[r2SCAN+rVV10] (11-20) Rb2Na4Ba6Sr3Te12 surface (R3): electron affinity (semilocal DFT) = 1.70 eV, VBM depth below vacuum (semi-local functional) = 4.42 eV